Simulation summary

| Formula | System | Theory | Remark | Mean energy of the lowest Zr d resonance in the conduction band relative to the VBM [eV] | E_d,min − E_V for the lowest Zr d level in the conduction band [eV] | Upper edge of the lowest Zr d resonance inside the conduction band, referenced to the VBM [eV] | Occupation of the lowest Zr d level in the conduction band [%] | Localisation on the Zr atom of the lowest Zr d band in the conduction band [%] |
|---|---|---|---|---|---|---|---|---|
| rhombohedral (R3m) InGaZnO4 in which 4% of the In is replaced by Zr ([Zr] = 4.9×10²⁰ cm⁻³) | periodically doped crystal, Ga and Zn segregated by layer, neutral dopants, cell held at the pristine r2SCAN size and shape, no spin-orbit interaction | TASK on r2SCAN geometries | not checked against measurements | 4.84 | 4.64 | 5.05 | 0.0 | 55 |